Calculated properties

crystal	symmetry	case	method	remark	result
sinoite (Si2N2O)	-	substitutional nickel impurity at the silicon site, most stable geometry for each charge state	DD-r2SCAN	the spin is unsure; the supercell may bias an open shell's anisotropy; not checked against measurements	lowest principal value of the force dipole tensor at defect charge q = 0 (positive when it dilates the crystal) 4.1 eV; median of the three elastic dipole tensor eigenvalues for the defect with charge 0 (positive when the crystal tends to expand) 7.2 eV; largest principal value of the elastic dipole tensor in charge state 0 (positive for lattice expansion) 9.3 eV
m-HfO2	-	interstitial silver, most stable geometry for each charge state	r²SCAN	the supercell may bias an open shell's anisotropy; not checked against measurements	minimum principal component of the elastic dipole tensor, charge state +2, Fermi level at the valence band maximum (positive for expansion) 6.7 eV; P2 (principal elastic dipole components ordered P1 ≤ P2 ≤ P3, positive = expansive), q = +2, EF = E_VBM 17.5 eV; highest principal component of the elastic dipole tensor, P_max (charge state +2, Fermi level at the valence band maximum, positive for expansion of the host) 19.9 eV
4H-SiC	-	substitutional chlorine impurity at the carbon site, most stable geometry for each charge state	HSE06	the spin is unsure; not checked against measurements	minimum principal component of the elastic dipole tensor, charge state +1, Fermi level at the valence band maximum (positive for expansion) 11.6 eV; P2 (principal elastic dipole components ordered P1 ≤ P2 ≤ P3, positive = expansive), q = +1, EF = E_VBM 17.5 eV; highest principal component of the elastic dipole tensor, P_max (charge state +1, Fermi level at the valence band maximum, positive for expansion of the host) 22.0 eV
beta-Si3N4	P63/m	interstitial In, in the lowest form on its migration path	HSE06	not checked against measurements	minimum principal component of the elastic dipole tensor, charge state +1, Fermi level at the valence band maximum (positive for expansion) -0.5 eV; P2 (principal elastic dipole components ordered P1 ≤ P2 ≤ P3, positive = expansive), q = +1, EF = E_VBM 17.3 eV; highest principal component of the elastic dipole tensor, P_max (charge state +1, Fermi level at the valence band maximum, positive for expansion of the host) 17.3 eV
GaN	-	substitutional lithium impurity at the gallium site, most stable geometry for each charge state	DD-r2SCAN	not checked against measurements	lowest principal value of the force dipole tensor at defect charge q = 0 (positive when it dilates the crystal) 3.0 eV; median of the three elastic dipole tensor eigenvalues for the defect with charge 0 (positive when the crystal tends to expand) 4.0 eV; largest principal value of the elastic dipole tensor in charge state 0 (positive for lattice expansion) 7.1 eV
beta-Ga2O3	C2/m	gallium vacancy next to a substitutional tin impurity at the gallium site, most stable geometry for each charge state	r²SCAN	the supercell may bias an open shell's anisotropy; not checked against measurements	lowest principal value of the force dipole tensor at defect charge q = 0 (positive when it dilates the crystal) -4.4 eV; median of the three elastic dipole tensor eigenvalues for the defect with charge 0 (positive when the crystal tends to expand) 1.3 eV; largest principal value of the elastic dipole tensor in charge state 0 (positive for lattice expansion) 10.3 eV
rutile GeO2	P4_2/mnm	interstitial arsenic, most stable configuration on the diffusion path	PBEsol	a rival form or path lies close; not checked against measurements	minimum principal component of the elastic dipole tensor, charge state +3, Fermi level at the valence band maximum (positive for expansion) 27.8 eV; P2 (principal elastic dipole components ordered P1 ≤ P2 ≤ P3, positive = expansive), q = +3, EF = E_VBM 38.2 eV; highest principal component of the elastic dipole tensor, P_max (charge state +3, Fermi level at the valence band maximum, positive for expansion of the host) 38.9 eV
Si	-	substitutional chromium impurity, most stable geometry for each charge state	DD-r2SCAN	-	minimum principal component of the elastic dipole tensor, charge state -1, Fermi level at the valence band maximum (positive for expansion) -1.0 eV; P2 (principal elastic dipole components ordered P1 ≤ P2 ≤ P3, positive = expansive), q = -1, EF = E_VBM -0.1 eV; highest principal component of the elastic dipole tensor, P_max (charge state -1, Fermi level at the valence band maximum, positive for expansion of the host) 8.4 eV
ordered Hf0.5Zr0.5O2	Pc	substitutional tungsten impurity at the hafnium site next to a substitutional fluorine impurity at the oxygen site, ordered alloy, ground-state structure in each charge state	DD-r2SCAN	the supercell may bias an open shell's anisotropy; not checked against measurements	lowest principal value of the force dipole tensor at defect charge q = 0 (positive when it dilates the crystal) 2.8 eV; median of the three elastic dipole tensor eigenvalues for the defect with charge 0 (positive when the crystal tends to expand) 4.8 eV; largest principal value of the elastic dipole tensor in charge state 0 (positive for lattice expansion) 7.1 eV
monoclinic ZrO2	P21/c	N on O's site next to interstitial H, in its lowest form at each charge	r²SCAN	the pair may not be bound; not checked against measurements	minimum principal component of the elastic dipole tensor, charge state -2, Fermi level at the valence band maximum (positive for expansion) 0.0 eV; P2 (principal elastic dipole components ordered P1 ≤ P2 ≤ P3, positive = expansive), q = -2, EF = E_VBM 5.6 eV; highest principal component of the elastic dipole tensor, P_max (charge state -2, Fermi level at the valence band maximum, positive for expansion of the host) 14.8 eV
corundum (Al2O3)	-	interstitial ruthenium, most stable configuration on the diffusion path	r²SCAN	a rival form or path lies close; the supercell may bias an open shell's anisotropy; not checked against measurements	minimum principal component of the elastic dipole tensor, charge state +1, Fermi level at the valence band maximum (positive for expansion) 19.8 eV; P2 (principal elastic dipole components ordered P1 ≤ P2 ≤ P3, positive = expansive), q = +1, EF = E_VBM 22.1 eV; highest principal component of the elastic dipole tensor, P_max (charge state +1, Fermi level at the valence band maximum, positive for expansion of the host) 37.1 eV
C	Fd-3m	vanadium (V, which isn't a vacancy) on C's site, in its lowest form at each charge	DD-r2SCAN	-	minimum principal component of the elastic dipole tensor, charge state +1, Fermi level at the valence band maximum (positive for expansion) 8.9 eV; P2 (principal elastic dipole components ordered P1 ≤ P2 ≤ P3, positive = expansive), q = +1, EF = E_VBM 37.7 eV; highest principal component of the elastic dipole tensor, P_max (charge state +1, Fermi level at the valence band maximum, positive for expansion of the host) 37.7 eV
α-quartz SiO2	P3_221	substitutional palladium impurity at the silicon site, most stable geometry for each charge state	HSEsol	the supercell may bias an open shell's anisotropy; not checked against measurements	minimum principal component of the elastic dipole tensor, charge state -1, Fermi level at the valence band maximum (positive for expansion) 1.4 eV; P2 (principal elastic dipole components ordered P1 ≤ P2 ≤ P3, positive = expansive), q = -1, EF = E_VBM 1.8 eV; highest principal component of the elastic dipole tensor, P_max (charge state -1, Fermi level at the valence band maximum, positive for expansion of the host) 10.0 eV
θ-CuAl2	I4/mcm	Ge on Al's site	RPBE	not checked against measurements	lowest eigenvalue of the elastic dipole tensor (positive for lattice expansion) 0.2 eV; middle principal value of the elastic dipole tensor Pij (positive = expands the crystal) 0.2 eV; maximum eigenvalue of the elastic dipole tensor Pij (positive = expansive) 2.0 eV
ZnGaInO4	P2/m	oxygen–gallium divacancy, ordered-cation model, ground-state structure for each q	r²SCAN	not checked against measurements	minimum principal component of the elastic dipole tensor, charge state -1, Fermi level at the valence band maximum (positive for expansion) -2.9 eV; P2 (principal elastic dipole components ordered P1 ≤ P2 ≤ P3, positive = expansive), q = -1, EF = E_VBM 6.4 eV; highest principal component of the elastic dipole tensor, P_max (charge state -1, Fermi level at the valence band maximum, positive for expansion of the host) 7.8 eV
Ge	-	substitutional titanium impurity, most stable geometry for each charge state	DD-r2SCAN	-	minimum principal component of the elastic dipole tensor, charge state -1, Fermi level at the valence band maximum (positive for expansion) 3.5 eV; P2 (principal elastic dipole components ordered P1 ≤ P2 ≤ P3, positive = expansive), q = -1, EF = E_VBM 3.5 eV; highest principal component of the elastic dipole tensor, P_max (charge state -1, Fermi level at the valence band maximum, positive for expansion of the host) 5.9 eV
AlN	-	interstitial carbon, most stable geometry for each charge state	r²SCAN	not checked against measurements	minimum principal component of the elastic dipole tensor, charge state +1, Fermi level at the valence band maximum (positive for expansion) 12.1 eV; P2 (principal elastic dipole components ordered P1 ≤ P2 ≤ P3, positive = expansive), q = +1, EF = E_VBM 14.6 eV; highest principal component of the elastic dipole tensor, P_max (charge state +1, Fermi level at the valence band maximum, positive for expansion of the host) 24.9 eV
ZnO	-	interstitial hydrogen next to a substitutional nitrogen impurity at the oxygen site, most stable geometry for each charge state	HSEsol	not checked against measurements	minimum principal component of the elastic dipole tensor, charge state +1, Fermi level at the valence band maximum (positive for expansion) 6.6 eV; P2 (principal elastic dipole components ordered P1 ≤ P2 ≤ P3, positive = expansive), q = +1, EF = E_VBM 7.7 eV; highest principal component of the elastic dipole tensor, P_max (charge state +1, Fermi level at the valence band maximum, positive for expansion of the host) 9.4 eV
Rh	-	aluminum-vacancy complex, most stable configuration on the diffusion path	PBEsol	a rival form or path lies close; this method missed its lab check	lowest eigenvalue of the elastic dipole tensor (positive for lattice expansion) -8.6 eV; middle principal value of the elastic dipole tensor Pij (positive = expands the crystal) -8.4 eV; maximum eigenvalue of the elastic dipole tensor Pij (positive = expansive) -8.1 eV